germanium diselenide (P-3m1), two-dimensional (2D) nanosheet, thickness of 4 layers by GGA-PBE → workfunction 5.6 eV